DFT results

Zn7S4Se3 in R3m, +1.6% biaxial strain in the (0001) plane; DFT-PBEsol; electron band mass: 0.13 mₑ
TiC3O8 in #5; DFT (r2SCAN) (remark: doubtful); electron band mass: 2.73 mₑ
magnesium metasilicate in #155, ε_[1-100] = +1.2%, uniaxial; DFT-PBE; electron band mass: 0.37 mₑ
AgO4I in I-42m, +2% biaxial strain in the (001) plane, other dimensions held; PBE+D3(BJ) (remark: doubtful: the gap is so narrow that the bands may be inverted); electron band mass: 0.36 mₑ
rock salt calcium monoselenide in #225, at a pressure of 0.5 GPa; r²SCAN+D4; electron band mass: 0.39 mₑ
AgCu3O2 in R-3m; DFT-PBEsol; electron band mass: 0.84 mₑ
SrAl2ZrO6 in P4/mmm, at 4 GPa; DFT (r2SCAN); electron band mass: 0.63 mₑ
SrPbTi2O6 in I-42m, +1% biaxial strain in the (001) plane; DFT-PBEsol (remark: doubtful); electron band mass: 0.61 mₑ